Simulation summary

[PBEsol on rescaled RPBE geometries] Co (Fm-3m), interstitial N, ferromagnetic, under 1 bar of N2, if no compound forms (remark: the same calculation in RPBE missed its lab check on heats of solution): log10 of the solubility in N atoms per host atom (400 °C) = -2.3, log10 of the solubility in N atoms per host atom (800 °C) = -3.1
[DFT-r2SCAN] amorphous In-Ga-O with In:Ga = 3:1, O atom (bonded to 2 In and 1 Ga; 3.04 Å from the defect) at an O vacancy holding one H (charge +1; as H on metal; the missing O was bonded to 1 In and 2 Ga; nearest metals Ga at 1.8 Å, Ga at 2.2 Å, In at 2.3 Å, In at 3.2 Å and Ga at 3.2 Å) (remark: not checked against measurements; a learned potential made the glass; without the cell's charged background, about 0.2 eV higher per unit of positive charge; with the core hole its sign may differ): initial-state O 1s binding-energy shift (relative to its element's mean in the defect-free film) = 0.50 eV, initial-state O 1s binding-energy shift (relative to the same atom without the defect) = 0.41 eV
[rev-vdW-DF2] hydroxylated (101) face of α-cristobalite SiO2 with 4.9 OH nm⁻² present as single silanols, band of the bend of OH bonded to Hf and Si (mixed with the bend of OH bonded to Si; motion of the slab's own bonds; 2 modes per cell) at the reacting site after the step Hf-O-H* + SiH3(NiPr2) → Hf-O-SiH3* + HNiPr2 (earlier: HfCl4 binds at O-H and loses Cl as HCl, then H2O replaces the grafted group's Cl with OH, releasing HCl (three times)), 1.6 nm² cell (remark: not checked against measurements; the product may have lower forms): infrared intensity (per cell, field normal to the surface) = 14 km/mol
[HSE06-D3(BJ)//r2SCAN+rVV10 with a CCSD(T) cluster correction] F-Si(110) surface with each top Si atom singly terminated, etch step (*Si)SiF3 + HF(g) → *SiH + SiF4(g) (HF breaking the last Si-Si back bond; once the site has reacted with 2 F2), 1.25 nm² cell (remark: r2SCAN+rVV10 missed its lab check on barriers; a higher saddle may lie on the way; a lower path may exist): activation barrier (from the adsorbed state) = 2.07 eV, transition-state energy (relative to the separated reactants) = 1.89 eV, overall barrier (largest rise from any state to a later one, desorption included) = 2.07 eV
[ωB97M(2) with measured sublimation enthalpies] reaction Ir(C2H4)2(acac)(g) + 35/4 O2(g) → Ir(s) + 7 CO2(g) + 2 CO(g) + 4 H2(g) + 7/2 H2O(g), acac: acetylacetonate (remark: the same calculation in ωB97M-V missed its lab check): reaction enthalpy at 298 K = -35.78 eV
[DFT-HSE06] YNi2Si2 (I4/mmm, #139), r2SCAN structure: ballistic conductance per area (across the (001) plane) = 0.830 ×10¹⁵ S/m², ballistic conductance per area (across the (100) plane) = 0.664 ×10¹⁵ S/m², ballistic conductance per area (across the (110) plane) = 0.635 ×10¹⁵ S/m², ballistic conductance per area (across the (101) plane) = 0.715 ×10¹⁵ S/m², ballistic conductance per area (across the (111) plane) = 0.665 ×10¹⁵ S/m²
[r2SCAN-D4//ωB97X-D3(BJ)] dissociative electron ionisation of an isolated WSCl3 molecule giving neutral WCl3, S⁺ and 2 outgoing electrons (remark: not checked against measurements): thermochemical threshold energy at 0 K = 15.54 eV
[HSE06 ΔSCF on r2SCAN+rVV10 geometries] bare monoclinic HfO2(-111), surface Hf atom (bonded to 6 O, and to N of the adsorbate; 0.8 Å below the adsorbate-free surface's top heavy atom; one of 2 alike) beside intact adsorbed HfCp(NMe2)3, coverage 0.76 per nm² (remark: its lab check passed, but had no case like this; less sure for a transition metal in a compound): core-level Hf 4f7/2 binding-energy shift (relative to the substrate's own line) = -0.24 eV
[DFT-r2SCAN] MoP (P-6m2), Al migration by the vacancy mechanism, on P's site, paired with a vacancy of P (remark: not checked against measurements; activation energies built on it missed their lab check): migration barrier (within the (001) plane) = 1.95 eV, upper bound on the migration barrier (in all three dimensions) = 4.76 eV, top of the highest hop in which the guest moves (above the lowest guest-vacancy pair) = 1.27 eV
[r2SCAN ΔSCF on r2SCAN+rVV10 geometries] pristine tungsten (110) substrate, C atom (in C8H13Pt; bonded to H, 2 C and Pt) of reacted Pt(MeCp)Me3 (split into C8H13Pt (on W) and CH3 (on W)), coverage 0.88 per nm² (remark: its lab check passed, but had no case like this; other products may be lower): core-level C 1s binding energy (from the Fermi level, calibrated to one measured line) = 284.37 eV
[r2SCAN+rVV10] clean molybdenum (110) surface, reaction F* + SiF3* → SiF4 (ligand's removal by a reducing agent's fragment; following SiF4 → SiF3* + F*; the grafted Si is bonded to three Mo of the surface), 1.12 nm² cell: Bader charge of the reacting Si atom at the transition state = 2.27 e
[scalar-relativistic r2SCAN] single gas-phase pair of neutral Mg and Fe atoms, lowest electronic state found, positive if the Fe end is positive: dipole moment (1 Å apart) = 3.27 D, dipole moment (1.1 Å apart) = 3.10 D, dipole moment (1.2 Å apart) = 1.82 D, dipole moment (1.3 Å apart) = 0.44 D, dipole moment (1.4 Å apart) = -0.04 D, dipole moment (1.5 Å apart) = 0.13 D
[DFT-r2SCAN] N-doped amorphous Ga-Zn-O (one N_O, Ga:Zn = 1:5), at an O site originally bonded to Zn at 1.90 Å, Zn at 1.95 Å, Zn at 1.99 Å, Zn at 2.06 Å (remark: a learned potential made the glass; not checked against measurements, and a related check on crystals missed; one site in one model): reaction energy of filling the O vacancy (negative if favourable) (from ½N2, charge 0 when empty and -1 when filled, Fermi level at the conduction band minimum) = -0.02 eV, reaction energy of filling the O vacancy (negative if favourable) (from ½N2, charge +2 when empty and -1 when filled, Fermi level at the conduction band minimum) = -0.07 eV
[DFT-HSE06] monoclinic ZrO2, magnesium at the zirconium position (MgZr), charge -1, spin 1/2, about C1 symmetry, nucleus: Zr with 7 O at 2.05 to 2.25 Å, 2.25 Å from the atom with the most spin (remark: this charge is never the stable one; the isotropic part is numerically unsure by about 3 MHz; the isotropic part lacks core polarization): principal ⁹¹Zr hyperfine value (smallest in size) = 8.76 MHz, principal ⁹¹Zr hyperfine value (middle in size) = 9.40 MHz, principal ⁹¹Zr hyperfine value (largest in size) = 10.8 MHz
[ωB97M-V/SMD//B3LYP-D4 with 12 explicit outer waters plus a DLPNO-CCSD(T) correction found without them] ligand substitution [Ru(H2O)6]²⁺ + NO3⁻ ⇄ [Ru(NO3)(H2O)5]⁺ + H2O in aqueous medium, ligand, in any protonation state: nitrate (remark: the same calculation in ωB97M-V/SMD missed its lab check; the method's mean absolute error on like measurements is 2.3 log units; a structure keeps a stray imaginary mode): log10 of the binding constant at 25 °C = 4.1
[PBEsol ΔSCF on r2SCAN+rVV10 geometries] amorphous Al2O3 bearing 7.2 OH groups per square nanometer, F atom (bonded to Si; F-Si 1.63 Å) of intact adsorbed SiF4, coverage 0.90 per nm² (remark: its lab check passed, but had no case like this; one small patch, and a learned potential made the glass; the surface is metastable, as it has a lower form; a bond of the surface opens): core-level F 1s binding energy (from the vacuum level of the adsorbate-free surface, calibrated to one measured line) = 691.19 eV
[DFT-r2SCAN] B-Ta2O5, tungsten interstitial (W_i) (remark: this charge state isn't settled): distance from the W atom to its nearest neighbour, O (charge +4) = 1.84 Å
[rev-vdW-DF2//r2SCAN+rVV10] (010) surface of β-Ga2O3, hydroxylated with 5.8 terminal and 5.8 bridging OH groups per nm², following adsorption of 2.9 HCl per nm², removal of one surface atom as H2O(g), 1.37 nm² cell (remark: not checked against measurements; an upper bound): removal energy (at the easiest site found, with any ligands taken from the surface) = 0.46 eV
[DFT-r2SCAN] InGaZnO4 in the amorphous state, O atom (bonded to 2 In and 2 Zn at 1.99 to 2.14 Å), defect-free, quenched sample 7 (remark: such values missed their lab check; a learned potential made the glass): quadrupole coupling C_Q of ¹⁷O = -2.73 MHz, field-gradient asymmetry η = 0.30
[PBE0-D3(BJ)//ωB97X-D3(BJ)] electron-impact ion-pair formation from gas-phase SnCl(OH) giving Sn(OH)⁺ and Cl⁻ (remark: not checked against measurements): thermochemical threshold energy at 0 K = 7.36 eV
[ωB97M-V/SMD//B3LYP-D4] the intermediate in the aqueous cleavage of the Si-O bond of Si(OSi(OH)3)2F-OSi(OH)3 (a cluster model of SiO2) by HF with H3O⁺, 3 further explicit waters, etchant at 1 mol/L, its parts already together, associative path; at this point: adduct: Si-O Wiberg bond order (bond to the leaving group) = 0.66, intrinsic atomic orbital charge on the central Si = 1.98 e, intrinsic atomic orbital charge on the leaving O = -1.02 e
[DFT-HSE06] cubic InP (F-43m, #216), fluorine interstitial (F_i), with the pure elements as reservoirs (remark: a lower state may be missing; not checked against measurements): formation energy with Fermi level in mid gap = -2.12 eV, most stable charge with Fermi level in mid gap = -1 e, formation energy with Fermi level at valence band top (charge +1) = -2.04 eV, formation energy with Fermi level at valence band top (charge -1) = -1.42 eV
[transition-state theory on PBE0-D3(BJ)] gas-phase reaction TaF4(NiPr2) → TaHF4 + iPrN=CMe2 (remark: not checked against measurements; the saddle lies below the separated products): log10 of the high-pressure rate constant in s⁻¹ (200 °C) = -6.8, log10 of the high-pressure rate constant in s⁻¹ (300 °C) = -3.3, log10 of the high-pressure rate constant in s⁻¹ (400 °C) = -0.8
[r2SCAN+rVV10 on rescaled PBEsol geometries] NiSi2, B step (close-packed, with a triangular microfacet) on the (111) surface, fluorite structure, unreconstructed, terrace ending in a whole Si-Ni-Si layer, one layer high, from the vicinal (331) surface with terraces 7.7 Å wide, second lowest-energy edge termination in PBEsol at midway chemical potentials, whose least coordinated atom is Ni with 4 neighbours, with 1 fewer Si atom per period than the crystal and its terraces would have (remark: this method missed its lab check): step formation energy per period (chemical potentials midway between the pure elements' limits) = 743 meV, step formation energy per length (chemical potentials midway between the pure elements' limits) = 195.4 meV/Å, step formation energy per period (Ni-rich, at pure Ni's chemical potential) = 471 meV, step formation energy per period (Si-rich, at pure Si's chemical potential) = 1014 meV
[r2SCAN+rVV10] initially bare Al(110), after adsorbing 1.1 F per nm², 0.90 nm² cell: mean Bader charge before the modification (surface Al bonded to 1 F of the added atoms) = -0.07 e, mean Bader charge after the modification (surface Al bonded to 1 F of the added atoms) = 0.97 e, mean length of the intact back bonds to Al before the modification (surface Al bonded to 1 F of the added atoms) = 2.790 Å, mean length of the intact back bonds to Al after the modification (surface Al bonded to 1 F of the added atoms) = 2.857 Å
[r2SCAN+rVV10//rev-vdW-DF2] CH3NHCH2 on the (10-11) surface of ruthenium (remark: the same calculation in rev-vdW-DF2 missed its lab check): formation energy (against CH4(g), NH3(g) and H2(g)) = 0.63 eV
[optB88-vdW//rev-vdW-DF2] conversion of Al(iPr2AMD)(CH3)* to Al(CH3)* and iPr2AMD* on NiAl(110) with both Al and Ni in the terminating layer, iPr-amd: N,N'-diisopropylacetamidinate (remark: the same calculation in rev-vdW-DF2 missed its lab check; DFT didn't follow the whole path): activation barrier from the adsorbed reactant = 0.85 eV
[DFT-r2SCAN] O vacancy near the interface of the (001) face of monoclinic HfO2 on amorphous SiO2, 1.5 Å into the monoclinic HfO2 from interface 1, at a site bonded to 3 Hf (remark: one site in one model; one charge is only metastable; the same calculation in HSE06 missed its lab check): transition level above valence band of monoclinic HfO2 (0/-1) = 4.62 eV, transition level above valence band of monoclinic HfO2 (-1/-2) = 5.03 eV
[DFT-PBEsol] Sc-doped wurtzite GaN with Sc on 8.33% of cation sites, stress-free, one quasi-random Ga44Sc4N48 cell, single domain (remark: not checked against measurements): piezoelectric constant e33 = 0.95 C/m², piezoelectric constant e31 = -0.46 C/m², piezoelectric constant e15 = -0.29 C/m², piezoelectric constant e31,f of a clamped film = -0.75 C/m²
[B2GP-PLYP-D3(BJ)//ωB97X-D3(BJ)] gas-phase dissociation SiMe2(SH) → SiMe(SH) + CH3 (remark: not checked against measurements): bond dissociation energy at 0 K = 2.21 eV
[scalar-relativistic ωB97M-V] single gas-phase pair of neutral Be and Si atoms, lowest electronic state found, head-on collision, by centre-of-mass energy (remark: not checked against measurements): distance of closest approach (at 1000 eV) = 0.2403 Å, distance of closest approach (at 3000 eV) = 0.1273 Å
[DFT (LDA)] polar orthorhombic (Pca21) Hf0.5Zr0.5O2, (001) film at +3% biaxial strain, one quasi-random Hf16Zr16O64 cell, lowest unconstrained path found for polarization reversal in 32 formula units (remark: not checked against measurements; the path passes a structure below both polar states; its saddle is one of uniform reversal): switching barrier = 13.2 meV per formula unit